First-principles data

Formula, Symmetry, Case, measured, Functional, Result
CuNpI6, "C2/m, #12", -, -, r²SCAN+rVV10, magnetic moment 0.00 μB/atom
Cu2HgSnSe4, Pmn21, -, "Cu2HgSnSe4 (stannite, I-42m): density 6.531 g/cm³ (300 K, X-ray)", r²SCAN+rVV10, shear modulus 20.9 GPa; Young's modulus 56.4 GPa; Poisson ratio 0.35; density 6.51 g/cm³; hydrostatic bulk modulus 62.5 GPa; universal anisotropy index 0.37
Ba2Nb5O9, "P4/mmm, #123", -, -, r²SCAN, resistivity times mean free path along worst axis 178 ×10⁻¹⁶ Ω m²
Ti2PdBi, "P-3m1, #164", -, -, r²SCAN+rVV10, "electrons per atom (filled shells, Bi 6p) 3.5; band centre from the Fermi level (filled shells, Bi 6p) -2.39 eV"
chromic fluoride, "P4/mbm, #127", -, -, r²SCAN+U, electron density of states mass 5.9 m_e; effective density of conduction states at 300 K 3.6e+20 per cm³; distance to the next conduction band of its spin 0.00 eV; hole mass 5.4 m_e; hole density of states mass 17 m_e; effective density of valence states at 300 K 1.7e+21 per cm³
cubic antiperovskite Ba3SnN, -, -, -, r²SCAN+rVV10, colour CIELAB (L*) 62; colour CIELAB (a*) 0.00; colour CIELAB (b*) -3; colour CIELAB (C*) 3
MgIn5Sn, "P4/mmm, #123", 119Sn Mössbauer effect, -, r²SCAN, isomer shift against CaSnO3 or SnO2 (Sn) 2.66 mm/s; quadrupole splitting (Sn) -0.28 mm/s; field gradient Vzz (Sn) 3.32 ×10²¹ V/m²; field gradient's asymmetry (Sn) 0.00
C18H24N2O10S2, "P-1, #2", -, -, r²SCAN+rVV10 shifted to the HSE06 gap, refractive index at long wavelengths 1.75; electronic permittivity 3.05; refractive index at 589 nm 1.80; birefringence at long wavelengths 0.321; birefringence at 589 nm 0.397; Abbe number 19